| Crystal | System | Functional | Remark | Longest intra-adsorbate F-Si bond length [angstrom] |
|---|---|---|---|---|
| SiF₄ adsorbed on the Si-terminated Mo₃Si(110) surface pre-covered by 14.8 F nm⁻² | A = 1.35 nm² | rev-vdW-DF2 | the surface itself rearranges; the layer rearranges into a lower form than its reference; may include a further rebuilding of the surface | 1.58 |